Sc3Rh4Ga8 in Fm-3m
functional: r2SCAN
dip position in the reflection spectrum: 400 nm
minimum reflectance of the dip: 38 %

Cu<sub>2</sub>AuAl in Pmmn
functional: r2SCAN
abs(C<sub>Q</sub>) for Al: 2.12 MHz
highest Al NQR frequency: 0.571 MHz

K<sub>2</sub>Mn(PO<sub>4</sub>)<sub>2</sub> in P-3
functional: r²SCAN + spin-orbit coupling
anisotropy constant K: 0.045 MJ/m³
magneto-crystalline anisotropy energy E<sub>MCA</sub>: 0.051 meV per magnetic atom
total spin magnetisation (μ₀M_spin): 0.19 T

CsAm(SO4)2 in P-3
functional: r²SCAN shifted to the HSE06 gap
real part of the refractive index at 589 nm with the electric field perpendicular to c: 1.56
refractive index along the c axis at 589 nm: 1.57